DFT results

When LiHgPO4 (space group I-4) is calculated with HSE06, the calculated band gap is 3.7 eV.